DFT results

formula, space group, system, theory, remark, result, observed
Zr4S5Se3, -, "sheet, +0.8% biaxial strain in its plane", DFT (r2SCAN), -, reciprocal of the direction-averaged inverse hole effective mass 0.242 m0, -
ordered In0.5Ga0.5AlO3, "R3, #146", "biaxial ε∥ = -0.8%, (0001) plane", DFT (LDA), doubtful, reciprocal of the direction-averaged inverse hole effective mass 1.972 m0, -
ordered GeS0.25Te0.75, "Pm, #6", -, DFT (LDA), -, reciprocal of the direction-averaged inverse hole effective mass 0.123 m0, -
ZrGePbO6, "P2, #3", -, DFT-PBE, doubtful, reciprocal of the direction-averaged inverse hole effective mass 4.026 m0, -
ZnGeO2, "P4/nmm, #129", -, DFT (LDA), -, reciprocal of the direction-averaged inverse hole effective mass 0.909 m0, -
lanthanum scandate (LaScO3), "P3m1, #156", -, DFT-PBE, -, reciprocal of the direction-averaged inverse hole effective mass 1.944 m0, -
ordered W0.25Mo0.75S2, "Pmm2, #25", "biaxial ε∥ = +2%, (010) plane", GFN1-xTB (tight binding), doubtful: it relaxed to a cell whose proportions differ from the given one's by over 8%, reciprocal of the direction-averaged inverse hole effective mass 0.872 m0; strain-induced change in total energy 8.460 meV atom⁻¹; avg. in-plane stress (+ = tension) 3.736 GPa, -
ordered Ba0.5Sr0.5Ti0.5Zr0.5O3, "F-43m, #216", "-2.4% (001) biaxial strain, out-of-plane dimension fixed", DFT-PBEsol, doubtful, reciprocal of the direction-averaged inverse hole effective mass 1.170 m0, -
ordered Mg0.2Zn0.8S0.8Se0.2, "R3m, #160", "+1.5% (10-10) biaxial strain, out-of-plane dimension fixed", DFT-PBEsol, -, reciprocal of the direction-averaged inverse hole effective mass 0.399 m0; strain-induced change in total energy 4.155 meV atom⁻¹; avg. in-plane stress (+ = tension) 2.310 GPa, -
BaCaZr2O6, P4/mmm, -, SCAN, doubtful, reciprocal of the direction-averaged inverse hole effective mass 1.298 m0, -
2H-SiC, P63mc, -1% uniaxial strain along [0001], WC, -, reciprocal of the direction-averaged inverse hole effective mass 0.615 m0; strain-induced change in total energy 1.798 meV atom⁻¹; axial stress under uniaxial loading (tensile positive) -5.424 GPa, "unstrained SiC (4H, P63mc): hole mass = 1 m_e (density-of-states)"
ordered IrCl0.5Br2.5, "Amm2, #38", -, PBE+D3(BJ), -, reciprocal of the direction-averaged inverse hole effective mass 2.836 m0, -
Ga2AlBN4, "Pm, #6", -, DFT-PBE, doubtful, reciprocal of the direction-averaged inverse hole effective mass 0.566 m0, -
CsCdP3O6, "R3, #146", -, DFT-PBEsol, -, reciprocal of the direction-averaged inverse hole effective mass 1.088 m0; shear modulus (VRH average) 19.96 GPa; Hill-averaged Young's modulus 51.35 GPa; c11 52.84 GPa; c12 27.21 GPa, -
ordered W0.5Mo0.5Se0.25Te1.75, "P3m1, #156", "biaxial ε∥ = -1%, (0001) plane", optB88-vdW, doubtful, reciprocal of the direction-averaged inverse hole effective mass 0.685 m0, -
TiGeSi2O8, "Imm2, #44", at the lattice parameters of SnGeSi2O8, MS2, -, reciprocal of the direction-averaged inverse hole effective mass 1.512 m0, -